Calculated properties

The ligand transfer F* + SiCl4 → Cl* + SiFCl3, which hands Cl to a top Al atom (originally bonded to 3 O and 3 F; already with 2 Cl in place of as many F) on fluorinated α-Al2O3(0001) with 15.3×10¹⁴ F/cm² (periodic surface cell, 1.37 nm² in area) was studied in r2SCAN+rVV10 (remark: a surface atom is also pulled from its site; the product has a lower form), where its bond length of the newly formed Cl–Al bond in the product state equals 2.08 angstrom.